{"formula": "Ag2GaBSe4", "sg": "I-4", "case": "(102)-oriented surface, 2 Se termination above Ag2GaBSe, from the bulk band edges", "xc": "r²SCAN", "electron affinity [eV]": 4.30}
{"formula": "chloropyromorphite (Pb5(PO4)3Cl)", "case": "(10-12)-oriented surface, O (out of Pb2O) termination above half a plane of Pb2O2, O, half a plane of Pb2P2O2, half a plane of Pb2O2, 2 Pb (out of Pb2O) and O, from the bulk band edges", "xc": "HSE06", "electron affinity [eV]": 2.27}
{"formula": "Sr2MnZrS5", "sg": "Cmc21", "case": "(130)-oriented surface, 2 S termination above S, from the bulk band edges", "xc": "HSE06", "electron affinity [eV]": 4.33}
{"formula": "Zr3SnO8", "sg": "P-43m", "case": "(111)-oriented surface, 3 O termination above O, from the bulk band edges", "xc": "HSE06", "electron affinity [eV]": 2.20}
{"formula": "MgB7", "sg": "Imma", "case": "(010)-oriented surface, B termination above B and 3 B, from the bulk band edges", "xc": "r²SCAN", "electron affinity [eV]": 3.10}
{"formula": "Ag2Al2TeSe3", "sg": "C2", "case": "(001)-oriented surface, Ag termination above Te, from the bulk band edges", "xc": "r2SCAN+rVV10", "electron affinity [eV]": 3.91}
{"formula": "Ca4RuO6", "sg": "R-3c", "case": "(01-12)-oriented surface, O termination above Ca, from the bulk band edges", "xc": "r²SCAN", "electron affinity [eV]": 3.80}
{"formula": "ZnAs", "sg": "Pbca", "case": "(010) surface, ending in Zn over As, from the bulk band edges", "xc": "r²SCAN", "electron affinity [eV]": 4.10}
{"formula": "BaLaAgS3", "sg": "Cmcm", "case": "(130)-oriented surface, Ag termination above BaS, from the bulk band edges", "xc": "HSE06", "electron affinity [eV]": 2.24}
{"formula": "BiSbTe3", "sg": "P21/m", "case": "(10-1)-oriented surface, Te termination above Te and Sb, from the bulk band edges", "xc": "r2SCAN+rVV10", "electron affinity [eV]": 4.39}
{"formula": "BaSnSiSe4", "sg": "P21/m", "case": "(100)-oriented surface, 2 Se termination above Si, from the bulk band edges", "xc": "HSE06", "electron affinity [eV]": 3.20}
{"formula": "MgCd3Te4", "sg": "Amm2", "case": "(010)-oriented surface, half a plane of Cd2Te2 termination above MgCdTe2, from the bulk band edges", "xc": "r2SCAN+rVV10", "electron affinity [eV]": 4.25}
{"formula": "MgInGaF6", "sg": "P312", "case": "(2-1-14)-oriented surface, MgInGaF6 termination above MgInGaF6, from the bulk band edges", "xc": "HSE06", "electron affinity [eV]": 2.25}
{"formula": "wolframite-type ScTaO4", "sg": "P2/c", "case": "(001) surface, ending in O over O and ScTa, from the bulk band edges", "xc": "HSE06", "electron affinity [eV]": 2.40}
{"formula": "Cu2InBSe4", "sg": "I-4", "case": "(110)-oriented surface, Se termination above CuB, from the bulk band edges", "xc": "HSE06", "electron affinity [eV]": 4.10}
{"formula": "LuMoO4Br", "sg": "P-1", "case": "(001)-oriented surface, O termination above Br and Mo, from the bulk band edges", "xc": "r²SCAN", "electron affinity [eV]": 5.65}